0.25 ML O(hcp)/Ru(0001)-(2×2), surface Ru atom (bonded to 9 Ru, and to C of the adsorbate; 1.2 Å below the adsorbate-free surface's top heavy atom; one of 2 alike) beside intact adsorbed NiCp2, surface concentration Γ = 0.99 nm⁻² by r2SCAN ΔSCF on r2SCAN+rVV10 geometries (remark: its lab check passed, but had no case like this; partly dissociated, with a bond stretched by over 18%) → Ru 3d5/2 binding energy (referenced to the Fermi level, calibrated to one measured line) 279.56 eV, ΔE_B(Ru 3d5/2) relative to the substrate line -0.43 eV, Ru 3d5/2 initial-state shift vs. the substrate line -0.39 eV, final-state contribution to the Ru 3d5/2 core-level shift relative to the substrate peak -0.04 eV